DFT results

formula & space group & theory & mean atomic volume [A^3/atom] \\
\hline
hexagonal LiIn₃ & P6₃/mmc & r2SCAN & 23 \\
rhombohedral Cs₂KLi₃Sb₂ & R3m & r2SCAN & 38 \\
YInS2 & R-3m & r2SCAN+rVV10 & 25 \\
rhombohedral SnGeS₂ & R3m & r2SCAN & 28 \\